DFT results

Co(tmeda)Cl2* + AlH3* → Co(tmeda)Cl* + AlH3Cl* on the Al/Co-terminated CoAl(110) surface (tmeda: tetramethylethylenediamine) was studied in optB88-vdW//rev-vdW-DF2 (remark: the same calculation in rev-vdW-DF2 missed its lab check; only an estimate, as no saddle converged; further bonds break past the saddle), where its reaction barrier referenced to the separately adsorbed reactants equals 0.09 eV.
the gas-phase reaction YCl2(NHMe) → YCl2 + NHMe was studied in ωB97M(2)//PBE0-D3(BJ) (remark: not checked against measurements), where its DH_298 (bond dissociation enthalpy) equals 386.5 kJ mol⁻¹.
Within HSE06 ΔSCF on r²SCAN geometries, an O atom (neighbours Zn at 1.84 Å (which has 3 O), Zn at 1.90 Å (4 O), In at 2.07 Å (6 O)) in low-density a-InGaZnO4 model with ρ = 4.75 g·cm⁻³ (quenched structure 3, no defects) (remark: not checked against measurements; a learned potential made the glass) is found to have an O 1s XPS binding energy shift vs. the mean over O atoms in the defect-free film of -0.30 eV.
Interstitial Al in Re2Al (I4/mmm) was studied in r2SCAN (remark: not checked against measurements), where its effective defect formation energy in the stoichiometric compound at 300 °C equals 7.54 eV.
atomic O adsorbed on Al-terminated RuAl(100) precovered with 20.5 O per nm² (1.07 nm² surface supercell) was studied in optB88-vdW//rev-vdW-DF2 (remark: the same calculation in rev-vdW-DF2 missed its lab check on clean surfaces; the surface itself rearranges; an adsorbed state may be short-lived; the layer has a lower arrangement that the search missed; may include a further rebuilding of the surface), where its formation energy relative to H2O(g) and H2(g) equals -1.53 eV and its change in adsorbate binding energy from the clean surface (positive = weakened, negative = strengthened) equals -0.23 eV.
the gas-phase dissociative electron attachment e⁻ + TiMeCl3 → TiCl3 + CH3⁻ was studied in r²SCAN-D4//ωB97X-D3(BJ) (remark: not checked against measurements), where its thermodynamic threshold (T = 0 K) equals 2.42 eV.
AlCl4* → AlCl3* + Cl* on the Al-terminated Al3Ta(110) surface was studied in r²SCAN+rVV10//rev-vdW-DF2 (remark: the same calculation in rev-vdW-DF2 missed its lab check), where its activation energy (E_a) relative to the adsorbed reactant state equals 0.06 eV.
RuAl6 (Cmcm) (after r2SCAN structural relaxation, unit cell with b < a < c) was studied in r²SCAN + SOC + Boltzmann transport with a constant mean free path (remark: the same calculation in r2SCAN missed its lab check; a component's sign depends on the scattering that is assumed; so anisotropic that a polycrystal's value can lie far from the mean), where its low-field Hall coefficient R_0 for H ∥ a at T = 295 K equals -1.17 ×10⁻¹⁰ m³/C, its initial slope dρ_H/dB of the ordinary Hall resistivity for B ∥ b at 295 K (negative if electron-like) equals -2.94 ×10⁻¹⁰ m³/C, its low-field ordinary Hall coeff. (295 K, B ∥ c, n-type negative) equals 12.1 ×10⁻¹⁰ m³/C and its ordinary Hall effect (OHE) coefficient averaged over orientations at 295 K (weak field, negative for electrons) equals 2.66 ×10⁻¹⁰ m³/C.
The reaction B-N + H2 → B-H + H-N of one molecule with one B-N bond in amorphous SiBCN with 8% H (modelled as Si28B24N54C8H10) (at one 1.55 Å bond picked for a low transition state, with the attacked B bonded to 3 N, and the leaving N to 2 B and 1 Si at angles of 105° and 118° to the bond) was studied in transition-state theory on r²SCAN+rVV10 (remark: not checked against measurements; the glass is a bond-switching model; this glass's gap and easiest reactions may be those of defects; may be several orders of magnitude too high; no tunnelling or back reaction), where its log₁₀ k (k in s⁻¹, from the reactant complex, 25 °C) equals -3.5 and its log₁₀ of the pseudo-first-order rate constant per bond in s⁻¹, in equilibrium with gas at 1 bar and 25 °C equals -5.1.
The reaction Si-H* + RuO4 → Si-(RuO4·H)* on 4H-SiC(0001) surface with each outermost Si atom capped by a single H (0.98 nm² surface unit cell) was studied in r²SCAN+rVV10 (remark: this method missed its lab check on barriers; on the hexagonally stacked one of this polytype's two terraces), where its activation energy from the adsorbed state equals 0.50 eV and its transition-state energy referenced to the reactants at infinite separation equals 0.22 eV.
The reaction O-H* + Ru(EtCp)(dmpd) → O-Ru(EtCp)* + Hdmpd (Ru(EtCp)(dmpd) = (2,4-dimethylpentadienyl)(ethylcyclopentadienyl)ruthenium) on amorphous HfO2 surface with an OH density of 6.7 nm⁻² (1.19 nm² periodic slab, gas held at 10 Pa) was studied in transition-state theory on r²SCAN+rVV10 (remark: not checked against measurements; one patch of a glass that a learned potential made), where its Arrhenius-form activation energy for release of the gaseous product from the surface at 250 °C equals 1.11 eV, its log10(A_des / s⁻¹) for the gaseous product at 250 °C equals 20.1 and its log10 of the rate coefficient for desorption of the gaseous product in s⁻¹ at 250 °C equals 9.4.
A Cu interstitial complexed with Si-site C in low quartz (silicon(IV) oxide) (charge state +2, C1 symmetry) was studied in HSE06 at r²SCAN's lattice, where its interatomic distance d_C–O from the defect C, averaged over 3 adjacent O atoms equals 1.279 Å.
Within rev-vdW-DF2 on r²SCAN+rVV10 geometries, Zr single atom on defective free-standing 1H-MoS2 monolayer with a seven-atom vacancy (1 Mo + its 6 S neighbours) (remark: the same calculation in r2SCAN+rVV10 missed its lab check; the empty opening is metastable) is found to have an E_bind at the most favourable binding site, free-atom reference, positive when bound of 9.01 eV and an energy at the most stable site relative to an adatom on the pristine sheet of -5.61 eV.
Within transition-state theory on r²SCAN+rVV10, one Ar atom in fluorinated silica glass (SiOF) at 7 at.% F (simulated as Si36F8O68) (at the bottleneck found in one amorphous cell, encircled by 8 Si and 8 O atoms, centered 1.76 Å from the closest unperturbed network atom, Ar and F making the closest contact at 2.62 Å) (remark: not checked against measurements; the glass is a bond-switching model; may hold only below about 10^5 Pa; uncertain by an order of magnitude or more; a real film may be far more permeable) is found to have a decimal logarithm of the permeability P (mol m⁻¹ s⁻¹ Pa⁻¹) of that simulation cell in the dilute-gas limit at 25 °C of -30.3.
Within ωB97M-V/SMD//B3LYP-D4 with 12 explicit outer waters plus a DLPNO-CCSD(T) correction found without them, [Co(NH3)4(H2O)2]3+ = [Co(NH3)4(OH)(H2O)]2+ + H+ (aqueous) (remark: the same calculation in ωB97M-V/SMD missed its lab check; the method's mean absolute error on like measurements is 1.9 log units) is found to have a −log K_a at 25 °C of 4.0.
Within LAK ΔSCF on r²SCAN geometries, an O atom (neighbours Ga at 1.93 Å (which has 4 O), Zn at 1.96 Å (3 O), Zn at 1.97 Å (4 O), In at 2.25 Å (6 O); 2.26 Å from the defect) at an O vacancy (charge 0; the missing O was bonded to 2 In, 1 Ga and 1 Zn; nearest metals Zn at 1.8 Å, In at 1.8 Å, Ga at 2.3 Å, In at 2.6 Å and Zn at 3.3 Å) in amorphous In-Ga-Zn-O (In:Ga:Zn = 1:3:6) (remark: not checked against measurements; a learned potential made the glass; it may ionize in a larger cell) is found to have an O 1s XPS binding energy shift vs. the mean over O atoms in the defect-free film of -0.18 eV.
Within r²SCAN+rVV10, the reaction CH3* → CH2* + H* (decomposition of an adsorbed fragment; the group's H moves to a surface C atom that is bonded to its site) at the two atoms of one dimer (C-CH3 and bare C) on otherwise H-covered diamond(001)-2×1 (surface cell area 1.01 nm²) is found to have a Bader charge of the reacting H atom at the transition state of 0.09 e.
Within harmonic transition-state theory on optB88-vdW//rev-vdW-DF2, cyclo[CH(O)CHCHCHCH]* → CHCHCHCHCHO* on Co(0001) (remark: the same calculation in rev-vdW-DF2 missed its lab check on barriers) is found to have a log10 of the rate constant of the forward reaction in s⁻¹ at 200 °C of 8.4, a log10 of the rate constant of the forward reaction in s⁻¹ at 300 °C of 9.2, a log10 of the rate constant of the forward reaction in s⁻¹ at 400 °C of 9.7 and a log10 k_r (s⁻¹) for the reverse reaction at 300 °C of 6.5.
Within LDA on r²SCAN+rVV10 geometries, an Y_Zr–V_O pair at the 180° domain wall lying in the (010) plane of the polar o-phase (Pca2₁) of ZrO2 (sign change of the tetragonal order parameter at a locally Pbca wall, polar sheets in register, charge +1 defect at (x, y, z) = (0, 0, 0) and (0.25, -0.25, 0.25) of the nonpolar parent cell, 3-fold O site, one such defect every 54 Å² of wall) (remark: not checked against measurements; the defect's form is only metastable; uncorrected for its images' field, which can attract the wall) is found to have an E_b to the domain wall (positive if attractive) of 0.015 eV and a magnitude of ΔE between the domains on either side of the wall of 0.001 eV.
Within r²SCAN-D4//ωB97X-D3(BJ), the gas-phase dissociative electron attachment e⁻ + Pt(O2CH)2 → Pt(O2CH) + O2CH⁻ (remark: not checked against measurements) is found to have a thermodynamic threshold (T = 0 K) of 1.47 eV.
4H-SiC (P63mc) with Ga on 2.78% of the Si sites (1.3×10²¹ cm⁻³) (periodic array of neutral dopants, site beside 4 C (hexagonal), at the undoped r2SCAN lattice, site symmetry 3m, no spin-orbit coupling) was studied in TASK on r²SCAN geometries (remark: the same calculation in HSE06 missed its lab check; another form is close in energy, and other methods may prefer it), where its computed band gap change of the undoped host at the same hole concentration in a jellium background equals 0.035 eV, its optical mass of the pristine host at the same hole density with compensating jellium equals 1.02 m₀ and its unscreened ħω_p (undoped host, same hole concentration in jellium) equals 1.35 eV.
The reaction O-H* + Hf(NMe2)4 → O-Hf(NMe2)3* + HNMe2 (Hf(NMe2)4 = tetrakis(dimethylamido)hafnium) at a full inhibitor layer of (dimethylamino)trimethylsilane (bound by SiMe3(NMe2) + H* → SiC3H9* + C2H7N; 2.7 per nm²) on amorphous Al2O3 surface with an OH density of 7.2 nm⁻² (1.11 nm² surface unit cell) was studied in r²SCAN+rVV10 (remark: one patch of a glass that a learned potential made; the slab has a lower form), where its H–N distance of the forming or breaking bond in the activated complex equals 1.32 Å, its Hf–O distance of the forming or breaking bond in the activated complex equals 2.40 Å, its O–H distance of the forming or breaking bond in the activated complex equals 1.18 Å and its Hf–N distance of the forming or breaking bond in the activated complex equals 2.26 Å.
Within scalar-relativistic r²SCAN, a pair of neutral Ti and Sb atoms in vacuum (lowest-energy state found, ratio of the interatomic potential to the unscreened nuclear repulsion) (remark: not checked against measurements) is found to have a screening function of the repulsive pair potential at 0.6 Å of 0.0390, a screening function of the repulsive pair potential at 0.7 Å of 0.0264, a screening function of the repulsive pair potential at 0.8 Å of 0.0188 and a screening function of the repulsive pair potential at 0.9 Å of 0.0139.
the gas-phase dissociative ionization e⁻ + Ta(NtBu)(NEtMe)2 → Ta(NEtMe)2 + NtBu⁺ (rearranged) + 2 e⁻ was studied in r²SCAN-D4//ωB97X-D3(BJ) (remark: not checked against measurements), where its thermodynamic threshold (T = 0 K) equals 11.75 eV.